Simulation summary

We ran r²SCAN+rVV10 on SrSn₂Bi (No. 166) and found that its density is 7.33 g/cm³, its energy above competing phases is 50 meV/atom, its cohesive energy is 3.29 eV/atom and its states at Fermi level is 0.42 per eV per atom.
When Zn2Hf5N4 (P63/mmc) is calculated with r2SCAN, the density is 12.20 g/cm³, the energy above competing phases is 86 meV/atom, the cohesive energy is 6.29 eV/atom and the states at Fermi level is 0.18 per eV per atom.